DFT results

Interstitial O diffusion in Ta$_{5}$N$_{6}$ (space group No. 193) (highest TS for [001] diffusion, O coordination: 1 N + 2 Ta) was studied in r2SCAN (remark: the real crystal is probably full of vacancies, unlike this ideal one), where its lower local-mode energy ħω_⊥ of oxygen transverse to the path (frozen host) equals 60 meV and its higher vibrational energy ħω of O perpendicular to the migration path (host atoms fixed) equals 72 meV.